DFT results

interstitial O near the interface of orthorhombic Hf0.5Zr0.5O2(100) on amorphous SiO2, 4.8 Å into the amorphous SiO2 from interface 1, bonded to 2 Si at charge 0, bonded to 2 Si at charge -2
functional: r2SCAN
remark: one site in one model; shallow levels aren't counted; the defect moves or rebonds away from this site; its depth differs with its charge
lowest-energy charge state with the Fermi level at the valence-band maximum of orthorhombic Hf0.5Zr0.5O2: 0.00 e
favoured charge state with the Fermi level at the conduction band edge of orthorhombic Hf0.5Zr0.5O2: -2 e